Computed values

| Crystal | Symmetry | System | Theory | Remark | Result |
|---|---|---|---|---|---|
| amorphous InGaZnO4 | - | In atom (bonded to 5 O; to 6 O without the defect; 2.65 Å from the defect) at an O vacancy holding one H (charge -1; as H on metal; the missing O was bonded to 1 In, 1 Ga and 2 Zn; nearest metals Zn at 1.9 Å, Zn at 2.1 Å, In at 2.7 Å, Ga at 2.7 Å and Zn at 3.1 Å) | r2SCAN | not checked against measurements; a learned potential made the glass; metals trap two of the electrons, and in HSE06 such forms are almost never as stable as charge +1; without the cell's charged background, about 0.2 eV higher per unit of positive charge; with the core hole its sign may differ | initial-state chemical shift of the In 1s binding energy from its mean in the defect-free film -0.02 eV; In 1s binding energy shift in the initial-state approximation, relative to the same atom without the defect 0.04 eV |
| α-Al2O3 | - | defect pair of substitutional N on the O site and the O vacancy (N_O–V_O), charge 0, spin 1/2, about C1 symmetry, nucleus: Al with 5 O at 1.87 to 2.04 Å and 1 N at 1.88 Å, 5.76 Å from the atom with the most spin | HSE06 | the isotropic part lacks core polarization | smallest-magnitude principal value of the ²⁷Al hyperfine tensor 24.8 MHz; principal ²⁷Al hyperfine coupling of second-largest magnitude 24.9 MHz; largest-magnitude principal component of A(²⁷Al) 29.6 MHz |
| CCC* → C2* + C* on Ir(211) | - | - | r²SCAN+rVV10//rev-vdW-DF2 | not checked against measurements | reaction energy with each species adsorbed separately -0.91 eV |
| Al(111) with a terrace Br coverage of 3.6 nm⁻² | - | etch step *AlBr2 + *Br → AlBr3(g) (the Al is an adatom, and takes Br from the terrace), 1.10 nm² cell | RPBE//r²SCAN+rVV10 | not checked against measurements | activation energy E_a 0.02 eV; reverse activation barrier relative to the adsorbed products 0.32 eV; largest cumulative energy rise from any state to a later one on the reaction and desorption pathway 0.30 eV |
| gaseous CH3CHCl | - | - | ωB97M-V//ωB97X-D3(BJ) | not checked against measurements | adiabatic electron affinity E_ea 0.51 eV |
| zinc-blende GaP | F-43m | C on Ga's site, in the growth that favours it most, with chemical potentials relative to the elements of 0 eV for C and -1.05 eV for Ga | r²SCAN with HSE06 band edges | an unsure finite-size correction; not checked against measurements | defect formation energy at the valence band maximum (q = -3) 9.92 eV |
| bare Pt(111) | - | one impact of a neutral 4 eV Xe atom, incident at 45° from the normal, on a line that passes 0.97 Å from Pt at the top and 1.34 Å from Pt at the top, slab at 0 K, depths below the host's highest atom, negative above it | r²SCAN molecular dynamics | one trajectory, not a mean | projectile depth at 166.8 fs -1.98 Å; projectile depth at 172.8 fs -1.99 Å; projectile depth at 244.8 fs -2.68 Å; projectile depth at 280.8 fs -3.13 Å; projectile depth at 316.8 fs -3.59 Å; projectile depth at 388.8 fs -4.48 Å |
| atomistic model 2 of the all-amorphous SiO2-on-InGaZnO4 stack | - | O atom (bonded to 1 H at 1.00 Å, 1 Zn at 1.87 Å and 1 In at 2.03 Å; bonded to the added H; 5.1 Å into the amorphous InGaZnO4 from the interface) at W on Ga's site with added H (charge +4; 5.9 Å into the amorphous InGaZnO4 from the interface) in a stack | HSE06 ΔSCF | atoms' shifts narrowly missed their lab check; one small model of the interface; includes a wider rearrangement of the stack | ΔE_B(O 1s) referenced to the average line position inside the a-InGaZnO4 layer without the defect 1.81 eV |
| amorphous indium gallium zinc oxide with an atomic ratio of In:Ga:Zn = 1:2:1 | - | O atom (bonded to 1 In and 2 Ga; 2.76 Å from the defect) at interstitial H (charge -1; as a hydroxyl; nearest metals Ga at 2.3 Å, Zn at 2.3 Å, In at 2.6 Å, Ga at 2.8 Å and Ga at 3.0 Å) | LAK on r²SCAN geometries | such values missed their lab check; a learned potential made the glass; it may ionize in a larger cell; metals trap two of the electrons, and in HSE06 such forms are almost never as stable as charge +1 | ¹⁷O quadrupole coupling C_Q (eQV_zz/h) 6.18 MHz |
| CH3C(CH3)CH3 adsorbed on N/Ti-terminated TiN(100) | - | - | rev-vdW-DF2 | - | shortest C–Ti bond length between adsorbate and surface 2.26 Å; d(C–C) in the adsorbate 1.53 Å |
| InAl7N8 | Cm | substitutional Ag on the Al site (Ag_Al), an ordered alloy, on the 2a site with 4 N neighbours at a mean 1.91 Å | DD-RSH-CAM | less sure for a partly filled d or f shell | (−/2−) CTL above the VBM 2.69 eV; (−/2−) CTL below the CBM 2.54 eV |
| slab of Ge(111) whose top-layer atoms are each capped with one H | - | etch step (*Ge)3GeH + NH3(g) → (*Ge)2GeH(NH2) + *GeH (NH3 breaking the Ge-Ge back bond), 1.25 nm² cell | HSE06-D3(BJ)//r²SCAN+rVV10 with a ωB97M-V cluster correction | r2SCAN+rVV10 missed its lab check on barriers | forward barrier from the adsorbed state 2.23 eV; transition-state energy relative to the separated reactants 2.08 eV; reverse activation barrier 0.87 eV; overall activation barrier ΔE‡ (largest uphill difference between any state and a subsequent one) 2.23 eV |
| amorphous ternary oxide containing indium and gallium in a mole ratio of 2 to 1 | - | O atom (bonded to 4 In; 2.72 Å from the defect) at an O vacancy holding two H (charge +2; as one H on metal and a hydroxyl; the missing O was bonded to 4 In; nearest metals In at 2.1 Å, In at 2.2 Å, In at 2.3 Å, In at 2.6 Å and In at 3.6 Å) | r2SCAN | not checked against measurements; a learned potential made the glass; without the cell's charged background, about 0.2 eV higher per unit of positive charge; with the core hole its sign may differ | initial-state chemical shift of the O 1s binding energy from its mean in the defect-free film 0.16 eV; O 1s binding energy shift in the initial-state approximation, relative to the same atom without the defect 0.21 eV |
| the (104)[010] symmetric tilt grain boundary in C11b MoSi2 | - | - | r2SCAN | not checked against measurements; the cut leaves faces that lie above the crystal's plain ones | interfacial work of separation 3.74 J m-2 |
| reaction Co(acac)3(g) + 2 SiH3N(CH3)2(g) → CoSi2(s) + 2 HN(CH3)2(g) + 2 CH3CCH(g) + 3 CH2CO(g) + 3 CO(g) + 11/2 H2(g) | - | acac: acetylacetonate | optB88-vdW//rev-vdW-DF2 | this method missed its lab check, putting depositions too far uphill | reaction energy (electronic) 12.60 eV; free energy change of the reaction at 200 °C, 1 bar of each gas 2.26 eV; free energy change of the reaction at 300 °C, 1 bar of each gas 0.40 eV; free energy change of the reaction at 400 °C, 1 bar of each gas -1.46 eV |
| OH/H2O-terminated GaN(0001) (3:1, one ligand on every top Ga) after OH-to-F exchange at 5.7 sites/nm² | - | 1.05 nm² cell | rev-vdW-DF2//r²SCAN+rVV10 | the polar slab has an unscreened field; the starting surface has a lower form | surface-modification-induced change in vacuum level relative to the electrostatic potential at the slab center 1.01 eV |
| reactant complex of the gas-phase abstraction Ru(C2H5)Cp(CO)2 + H → Ru(C2H4)Cp(CO)2 + H2 | - | doublet | PBE0-D3(BJ)//ωB97X-D3(BJ) | not checked against measurements | enthalpy relative to the separated reactants at 298 K -1.2 kJ/mol |
| amorphous HfO2 with 6.7 OH per 100 Å² of surface | - | reaction HfCl4 → HfCl3* + Cl* at a full inhibitor layer of acetic acid (bound by AcOH + OH* → C2H3O2* + H2O; 6.7 per nm²), less one molecule per cell,, 1.19 nm² cell, gas at 10 Pa | transition-state theory on r²SCAN+rVV10 | not checked against measurements; one patch of a glass that a learned potential made; the product can fall back, so it assumes a further step that takes 1 s; with estimated vibrations | log10 of the net turnover frequency in s⁻¹ at 150 °C, neglecting competing reactions -13.7; log10 of the net turnover frequency in s⁻¹ at 250 °C, neglecting competing reactions -11.0; log10 of the net turnover frequency in s⁻¹ at 350 °C, neglecting competing reactions -10.0 |
| gas-phase reaction PtMe2(cod) + NH3 → PtMe(NH2)(cod) + CH4 | - | cod: 1,5-cyclooctadiene | ωB97M(2)//PBE0-D3(BJ) | not checked against measurements; the barrier from the reactants' complex may be much higher | single-step enthalpy barrier at 298 K from separated reactants 156.1 kJ/mol |
| HBr on W(110) with one threefold-hollow O per two surface W atoms in a (2×1) arrangement | - | coverage 0.88 per nm², intact | vdW-DF2 | not checked against measurements; at best metastable, as a reacted form is lower in r2SCAN+rVV10 | E_ad (negative values indicate attraction to the surface) -0.27 eV |
| L21 Ni2HfAl | - | (111) top surface, current along [10-1], single crystal with fully diffuse surfaces | r²SCAN + a Boltzmann size-effect model | not checked against measurements; its bulk resistivity comes from a calculation that missed its lab check | 295 K resistivity of a square nanowire, 5 nm × 5 nm cross-section 60.5 μΩ cm; 295 K resistivity of a square nanowire, 10 nm × 10 nm cross-section 49.1 μΩ cm; 295 K resistivity of a square nanowire, 20 nm × 20 nm cross-section 43.6 μΩ cm |
| gas-phase dissociative electron attachment e⁻ + SnMe3(OMe) → SnMe2(OMe)⁻ + CH3 | - | - | B2GP-PLYP-D3(BJ)//ωB97X-D3(BJ) | not checked against measurements | thermodynamic threshold (T = 0 K) 0.94 eV |
| dissociative electron attachment to gas-phase HfI3 yielding HfI2⁻ + I | - | - | ωB97M-V//ωB97X-D3(BJ) | not checked against measurements; includes a large, rough spin-orbit shift | thermodynamic threshold (T = 0 K) 1.99 eV |
| gaseous VO(OH)3 | - | name: trihydroxooxovanadium | ωB97X-D3(BJ) | - | ZPE correction 1.216 eV; lowest vibrational frequency in the harmonic approximation 239 cm^-1; highest harmonic frequency ω_max 3905 cm^-1 |